Simulation summary

According to rev-vdW-DF2, Ru substituting for one Ti atom at a depth of 1.3 Å in Al-terminated Al3Ti(110) (remark: this method missed its lab check on pure metals) has a substitution energy of Ru for Ti relative to bulk Ru and bulk Ti of -0.13 eV and a segregation energy relative to the equivalent site 4.0 Å below the surface (negative if this site is favored) of -0.01 eV. According to RPBE on rescaled rev-vdW-DF2 geometries, Ru in place of one Mo atom 2.5 Å below the Mo(111) surface (remark: the same calculation in rev-vdW-DF2 missed its lab check on pure metals) has a substitution energy of Ru for Mo relative to bulk Ru and bulk Mo of 0.52 eV and a segregation energy relative to the equivalent site 5.2 Å below the surface (negative if this site is favored) of -0.03 eV. At the r2SCAN+rVV10 on rescaled rev-vdW-DF2 geometries level, Al(111) with one top-layer Al atom replaced by Zn (remark: the same calculation in rev-vdW-DF2 missed its lab check on pure metals) shows a substitution energy of Zn for Al relative to bulk Zn and bulk Al of 0.06 eV and a segregation energy relative to the equivalent site 4.7 Å below the surface (negative if this site is favored) of -0.12 eV. At the rev-vdW-DF2 level, W in place of one Si atom in the top plane of the Si-terminated tetragonal MoSi2(112) surface (remark: this method missed its lab check on pure metals) shows a substitution energy of W for Si relative to bulk W and bulk Si of 2.67 eV and a segregation energy relative to the equivalent site 4.4 Å below the surface (negative if this site is favored) of 0.20 eV. At the BEEF-vdW on rescaled rev-vdW-DF2 geometries level, a single nitrogen solute atom on a substitutional site 1.2 Å below the (110) surface of copper (N relaxes off the site) (remark: the same calculation in rev-vdW-DF2 missed its lab check on pure metals; metastable, as a structure with a displaced host atom lies lower) shows a formation energy of substitutional N at the Cu site relative to NH3(g) − 3/2 H2(g) and Cu(s) of 2.51 eV and a segregation energy relative to the equivalent site 3.7 Å below the surface (negative if this site is favored) of -1.10 eV. According to r2SCAN+rVV10 on rescaled rev-vdW-DF2 geometries, the Zn_Sc defect 4.9 Å beneath the Al/Sc-terminated (111) surface of Al3Sc (remark: the same calculation in rev-vdW-DF2 missed its lab check on pure metals) has a substitution energy of Zn for Sc relative to bulk Zn and bulk Sc of 3.00 eV. According to r2SCAN+rVV10 on rescaled rev-vdW-DF2 geometries, C_Si in NbSi2(10-12) (Si termination, depth 4.1 Å) (remark: the same calculation in rev-vdW-DF2 missed its lab check on pure metals) has a substitutional incorporation energy (C supplied by gaseous CH4 minus 2 H2, displaced Si going to crystalline Si) of 4.56 eV. At the BEEF-vdW on rescaled rev-vdW-DF2 geometries level, Ru_Al in RuAl(100) (Al termination, depth 2.8 Å) (remark: the same calculation in rev-vdW-DF2 missed its lab check on pure metals; magnetic, but relaxed without spin) shows a substitution energy of Ru for Al relative to bulk Ru and bulk Al of 2.32 eV.